DFT results

Crystal; Functional; Remark; TS N···Si distance (bond cleavage) [Å]; ν‡ (magnitude of the imaginary frequency, fixed slab) [1/cm]; net charge on the adsorbate at the saddle point (Bader partitioning) [e]; Zero-point vibrational energy correction to the forward reaction barrier [eV]
surface reaction SiF3N(CH3)2* → N(CH3)2* + SiF3* on tetragonal MoSi2(110) (Mo/Si termination); rev-vdW-DF2; DFT didn't follow the whole path; 1.82; 86; -0.30; -0.02